Calculated properties

[DFT (PBEsol)] anatase-phase TiO2 in which 1 Mg and 2 Sb replace Ti atoms in a cell of 16 formula units, most stable configuration found, fully relaxed cell, C2 symmetry, ideal anatase axes with a ≤ b (remark: the same calculation in PBEsol on the r2SCAN+rVV10 structure missed its lab check): optical permittivity along a = 6.01, optical permittivity along b = 6.01, optical permittivity along c = 5.72
[harmonic transition-state theory on optB88-vdW//rev-vdW-DF2] Pt(CH2CHCH2)2* → Pt(CH2CHCH2)(CH2CHCH)* + H* on Pt(111) (remark: the same calculation in rev-vdW-DF2 missed its lab check on barriers): log10 of the forward rate constant in s⁻¹ (200 °C) = 3.7, log10 of the forward rate constant in s⁻¹ (300 °C) = 5.4, log10 of the forward rate constant in s⁻¹ (400 °C) = 6.6, log10 of the backward rate constant in s⁻¹ (300 °C, per site at unit coverages) = 4.9, log10 of the reaction probability per collision from the gas (300 °C) = 0.0